Computed values

r²SCAN+U shifted to the HSE06 gap predicts that inverse spinel NiAl2O4 (Imma, no. 74) has an optical absorption edge at 1 μm⁻¹ (direct transitions only) of 5.30 eV, a calculated absorption onset energy minus bandgap of 0.24 eV, an optical absorption edge at 10 μm⁻¹ (direct transitions only) of 5.72 eV, a direct-transition absorption coefficient α(589 nm) of 0.00 per μm and an ideal solar cell efficiency η (thickness L = 0.5 μm, direct absorption) of 0.0 %.

r²SCAN shifted to the HSE06 gap gives Hg2Zn2O2(SeO4)2·H2O (Pbcm, no. 57) an optical absorption edge at 1 μm⁻¹ (direct transitions only) of 4.24 eV, a calculated absorption onset energy minus bandgap of 0.87 eV, an optical absorption edge at 10 μm⁻¹ (direct transitions only) of 5.16 eV, a direct-transition absorption coefficient α(589 nm) of 0.00 per μm and an ideal solar cell efficiency η (thickness L = 0.5 μm, direct absorption) of 0.1 %.

r²SCAN shifted to the HSE06 gap predicts that Cs3La3PuO8 (R-3m) has an optical absorption edge at 1 μm⁻¹ (direct transitions only) of 3.31 eV, a calculated absorption onset energy minus bandgap of 0.23 eV, an optical absorption edge at 10 μm⁻¹ (direct transitions only) of 5.70 eV, a direct-transition absorption coefficient α(589 nm) of 0.00 per μm and an ideal solar cell efficiency η (thickness L = 0.5 μm, direct absorption) of 1.3 %.

r²SCAN shifted to the HSE06 gap predicts that BiMgF5 (P21/c, no. 14) has an optical absorption edge at 1 μm⁻¹ (direct transitions only) of 6.84 eV, a calculated absorption onset energy minus bandgap of 0.41 eV, an optical absorption edge at 10 μm⁻¹ (direct transitions only) of 7.01 eV, a direct-transition absorption coefficient α(589 nm) of 0.00 per μm and an ideal solar cell efficiency η (thickness L = 0.5 μm, direct absorption) of 0.0 %.

r²SCAN shifted to the HSE06 gap predicts that MnGa2SeS3 (P1) has an optical absorption edge at 1 μm⁻¹ (direct transitions only) of 3.32 eV, a calculated absorption onset energy minus bandgap of 0.07 eV, an optical absorption edge at 10 μm⁻¹ (direct transitions only) of 3.73 eV, a direct-transition absorption coefficient α(589 nm) of 0.00 per μm and an ideal solar cell efficiency η (thickness L = 0.5 μm, direct absorption) of 2.1 %.

r²SCAN shifted to the HSE06 gap + spin-orbit coupling predicts that NaPb2AlF8 (P-1, no. 2) has an optical absorption edge at 1 μm⁻¹ (direct transitions only) of 5.80 eV, a calculated absorption onset energy minus bandgap of 0.11 eV, an optical absorption edge at 10 μm⁻¹ (direct transitions only) of 5.95 eV, a direct-transition absorption coefficient α(589 nm) of 0.00 per μm and an ideal solar cell efficiency η (thickness L = 0.5 μm, direct absorption) of 0.0 %.

r²SCAN+rVV10 shifted to the HSE06 gap gives C10H8Cl2MnN2 (Pban, no. 50) an optical absorption edge at 1 μm⁻¹ (direct transitions only) of 3.09 eV, a calculated absorption onset energy minus bandgap of 0.30 eV, an optical absorption edge at 10 μm⁻¹ (direct transitions only) of 5.05 eV, a direct-transition absorption coefficient α(589 nm) of 0.00 per μm and an ideal solar cell efficiency η (thickness L = 0.5 μm, direct absorption) of 1.7 %.

r²SCAN shifted to the HSE06 gap gives LiAlSi4O10 (P2/c, no. 13) an optical absorption edge at 1 μm⁻¹ (direct transitions only) of 8.71 eV, a calculated absorption onset energy minus bandgap of 1.46 eV, an optical absorption edge at 10 μm⁻¹ (direct transitions only) of 9.15 eV, a direct-transition absorption coefficient α(589 nm) of 0.00 per μm and an ideal solar cell efficiency η (thickness L = 0.5 μm, direct absorption) of 0.0 %.

r²SCAN shifted to the HSE06 gap gives BiZnVO5 (P21/c, no. 14) an optical absorption edge at 1 μm⁻¹ (direct transitions only) of 4.31 eV, a calculated absorption onset energy minus bandgap of 0.07 eV, an optical absorption edge at 10 μm⁻¹ (direct transitions only) of 4.37 eV, a direct-transition absorption coefficient α(589 nm) of 0.00 per μm and an ideal solar cell efficiency η (thickness L = 0.5 μm, direct absorption) of 0.0 %.

r²SCAN shifted to the HSE06 gap predicts that Li3AtCl2 (Imm2, no. 44) has an optical absorption edge at 1 μm⁻¹ (direct transitions only) of 4.51 eV, a calculated absorption onset energy minus bandgap of 0.29 eV, an optical absorption edge at 10 μm⁻¹ (direct transitions only) of 5.55 eV, a direct-transition absorption coefficient α(589 nm) of 0.00 per μm and an ideal solar cell efficiency η (thickness L = 0.5 μm, direct absorption) of 0.0 %.

r²SCAN shifted to the HSE06 gap gives CaBi2Ta2O9 (C2/m) an optical absorption edge at 1 μm⁻¹ (direct transitions only) of 4.64 eV, a calculated absorption onset energy minus bandgap of 1.02 eV, an optical absorption edge at 10 μm⁻¹ (direct transitions only) of 5.02 eV, a direct-transition absorption coefficient α(589 nm) of 0.00 per μm and an ideal solar cell efficiency η (thickness L = 0.5 μm, direct absorption) of 0.0 %.

r²SCAN shifted to the HSE06 gap gives La4O4BrCl3 (P4mm, no. 99) an optical absorption edge at 1 μm⁻¹ (direct transitions only) of 6.27 eV, a calculated absorption onset energy minus bandgap of 0.72 eV, an optical absorption edge at 10 μm⁻¹ (direct transitions only) of 6.57 eV, a direct-transition absorption coefficient α(589 nm) of 0.00 per μm and an ideal solar cell efficiency η (thickness L = 0.5 μm, direct absorption) of 0.0 %.

r²SCAN shifted to the HSE06 gap predicts that ZnF2 (P42/nmc) has an optical absorption edge at 1 μm⁻¹ (direct transitions only) of 6.60 eV, a calculated absorption onset energy minus bandgap of 0.28 eV, an optical absorption edge at 10 μm⁻¹ (direct transitions only) of 7.27 eV, a direct-transition absorption coefficient α(589 nm) of 0.00 per μm and an ideal solar cell efficiency η (thickness L = 0.5 μm, direct absorption) of 0.0 %.

r²SCAN+rVV10 shifted to the HSE06 gap predicts that Cs3Rb(SeO3)2 (P-3m1, no. 164) has an optical absorption edge at 1 μm⁻¹ (direct transitions only) of 5.65 eV, a calculated absorption onset energy minus bandgap of 0.11 eV, an optical absorption edge at 10 μm⁻¹ (direct transitions only) of 5.71 eV, a direct-transition absorption coefficient α(589 nm) of 0.00 per μm and an ideal solar cell efficiency η (thickness L = 0.5 μm, direct absorption) of 0.0 %.

r²SCAN shifted to the HSE06 gap gives Ho2O2Se (P-3m1) (remark: 4f levels left out) an optical absorption edge at 1 μm⁻¹ (direct transitions only) of 4.13 eV, a calculated absorption onset energy minus bandgap of 1.00 eV, an optical absorption edge at 10 μm⁻¹ (direct transitions only) of 4.88 eV, a direct-transition absorption coefficient α(589 nm) of 0.00 per μm and an ideal solar cell efficiency η (thickness L = 0.5 μm, direct absorption) of 0.1 %.

r²SCAN+rVV10 shifted to the HSE06 gap predicts that K2PaI2Br4 (C2/m) has an optical absorption edge at 1 μm⁻¹ (direct transitions only) of 4.45 eV, a calculated absorption onset energy minus bandgap of 1.20 eV, an optical absorption edge at 10 μm⁻¹ (direct transitions only) of 5.47 eV, a direct-transition absorption coefficient α(589 nm) of 0.00 per μm and an ideal solar cell efficiency η (thickness L = 0.5 μm, direct absorption) of 0.1 %.

r²SCAN+U shifted to the HSE06 gap gives CaMn2(P2O7)2 (P1, no. 1) an optical absorption edge at 1 μm⁻¹ (direct transitions only) of 3.05 eV, a calculated absorption onset energy minus bandgap of 0.00 eV, an optical absorption edge at 10 μm⁻¹ (direct transitions only) of 3.33 eV, a direct-transition absorption coefficient α(589 nm) of 0.00 per μm and an ideal solar cell efficiency η (thickness L = 0.5 μm, direct absorption) of 4.0 %.

r²SCAN shifted to the HSE06 gap gives NaLiThF6 (P42nm) an optical absorption edge at 1 μm⁻¹ (direct transitions only) of 8.98 eV, a calculated absorption onset energy minus bandgap of 0.08 eV, an optical absorption edge at 10 μm⁻¹ (direct transitions only) of 9.66 eV, a direct-transition absorption coefficient α(589 nm) of 0.00 per μm and an ideal solar cell efficiency η (thickness L = 0.5 μm, direct absorption) of 0.0 %.

r²SCAN shifted to the HSE06 gap gives CsBeF3 (Pnma) an optical absorption edge at 1 μm⁻¹ (direct transitions only) of 9.25 eV, a calculated absorption onset energy minus bandgap of 0.33 eV, an optical absorption edge at 10 μm⁻¹ (direct transitions only) of 10.16 eV, a direct-transition absorption coefficient α(589 nm) of 0.00 per μm and an ideal solar cell efficiency η (thickness L = 0.5 μm, direct absorption) of 0.0 %.

r²SCAN+rVV10 shifted to the HSE06 gap gives ErSeI (Pmmn, no. 59) (remark: 4f levels left out) an optical absorption edge at 1 μm⁻¹ (direct transitions only) of 3.59 eV, a calculated absorption onset energy minus bandgap of 0.60 eV, an optical absorption edge at 10 μm⁻¹ (direct transitions only) of 3.75 eV, a direct-transition absorption coefficient α(589 nm) of 0.00 per μm and an ideal solar cell efficiency η (thickness L = 0.5 μm, direct absorption) of 1.0 %.

r²SCAN+U shifted to the HSE06 gap gives Ba2SmUO6 (I4/m, no. 87) (remark: 4f levels left out) an optical absorption edge at 1 μm⁻¹ (direct transitions only) of 5.51 eV, a calculated absorption onset energy minus bandgap of 1.56 eV, an optical absorption edge at 10 μm⁻¹ (direct transitions only) of 5.75 eV, a direct-transition absorption coefficient α(589 nm) of 0.00 per μm and an ideal solar cell efficiency η (thickness L = 0.5 μm, direct absorption) of 0.0 %.

r²SCAN shifted to the HSE06 gap gives Sr2Bi4Ti5O18 (P1, no. 1) an optical absorption edge at 1 μm⁻¹ (direct transitions only) of 4.38 eV, a calculated absorption onset energy minus bandgap of 0.49 eV, an optical absorption edge at 10 μm⁻¹ (direct transitions only) of 4.88 eV, a direct-transition absorption coefficient α(589 nm) of 0.00 per μm and an ideal solar cell efficiency η (thickness L = 0.5 μm, direct absorption) of 0.0 %.

r²SCAN shifted to the HSE06 gap gives delafossite AgScO2 an optical absorption edge at 1 μm⁻¹ (direct transitions only) of 4.17 eV, a calculated absorption onset energy minus bandgap of 0.65 eV, an optical absorption edge at 10 μm⁻¹ (direct transitions only) of 4.22 eV, a direct-transition absorption coefficient α(589 nm) of 0.00 per μm and an ideal solar cell efficiency η (thickness L = 0.5 μm, direct absorption) of 0.0 %.

r²SCAN+rVV10 shifted to the HSE06 gap gives Tl2MnSiS4 (C2/c, no. 15) an optical absorption edge at 1 μm⁻¹ (direct transitions only) of 2.99 eV, a calculated absorption onset energy minus bandgap of 0.07 eV, an optical absorption edge at 10 μm⁻¹ (direct transitions only) of 3.24 eV, a direct-transition absorption coefficient α(589 nm) of 0.00 per μm and an ideal solar cell efficiency η (thickness L = 0.5 μm, direct absorption) of 4.6 %.